With r²SCAN, we obtain for In<sub>9</sub>Pt<sub>4</sub>Sc<sub>11</sub> (#65) an enthalpy of formation of -0.87 eV/atom.
With r²SCAN+rVV10, we obtain for PbTlLiI<sub>4</sub> (#11) an enthalpy of formation of -0.87 eV/atom.
With r²SCAN, we obtain for Sn<sub>2</sub>Rh<sub>4</sub>YCa (#187) an enthalpy of formation of -0.66 eV/atom.
With r²SCAN+U, we obtain for VKOF<sub>3</sub> (#12) an enthalpy of formation of -3.00 eV/atom.
With r²SCAN+rVV10, we obtain for In2S3 (Cc) an enthalpy of formation of -0.70 eV/atom. Experimentally, In2S3 (I41/amd) has a formation enthalpy of -355.8 kJ/mol (298 K).
Calculations on Mg<sub>3</sub>V<sub>5</sub>O<sub>16</sub>B<sub>4</sub> (#1) with r²SCAN+U yield an enthalpy of formation of -2.73 eV/atom.
Calculations on Al<sub>2</sub>ZnMgBa (#44) with r²SCAN yield an enthalpy of formation of -0.23 eV/atom.
Calculations on Ag(NH3)I (P21/m) with r²SCAN+rVV10 yield an enthalpy of formation of -0.36 eV/atom.
With r²SCAN, we obtain for CuSn2 (Pnma) an enthalpy of formation of 0.12 eV/atom.
Calculations on Ca<sub>5</sub>Ge<sub>3</sub>O (#140) with r²SCAN yield an enthalpy of formation of -1.21 eV/atom.
Calculations on C<sub>9</sub>H<sub>9</sub>N (#14) with r²SCAN+rVV10 yield an enthalpy of formation of 0.06 eV/atom.
Calculations on CuNiHfSc (#216) with r²SCAN yield an enthalpy of formation of -0.30 eV/atom.
With r²SCAN+rVV10, we obtain for LiBa2As2 (C2/m) an enthalpy of formation of -1.19 eV/atom.
Calculations on GaTa4Te4Se4 (F-43m) with r²SCAN+rVV10 yield an enthalpy of formation of -0.68 eV/atom.
With r²SCAN+U, we obtain for WRbF<sub>6</sub> (#2) an enthalpy of formation of -2.96 eV/atom. When WRbF6 (phase not stated) is measured, the formation enthalpy is -2236 kJ/mol (single crystal).
Calculations on Ti4NiRu3 (Pmmm) with r²SCAN yield an enthalpy of formation of -0.70 eV/atom.